Simulation summary

r2SCAN run on Ni₂SnSb (R-3m, no. 166) (remark: doubtful: it relaxed to a cell whose proportions differ from the given one's by over 8%) finished: lowest optical phonon frequency at Γ (imaginary shown as negative) = 120.1 cm-1
HSEsol run on AgLiCu₂Br₄ (I222, no. 23), on the lattice of KLiCu2Br4 finished: lowest optical phonon frequency at Γ (imaginary shown as negative) = -31.38 cm-1
GLLB-SC run on rocksalt CaO (Fm-3m, no. 225) finished: theoretical band gap = 7.32 eV [expt.: band gap = 7.0 eV]
PBEsol run on YZr₂N₃ (I4/mmm, no. 139) finished: e-ph resistivity at 300 K (I ∥ ab) = 16.83 μΩ·cm, c-axis electron-phonon resistivity at 300 K = 19.45 μΩ·cm, e-ph coupling constant = 0.596, electronic mean free path at T = 300 K = 6.369 nm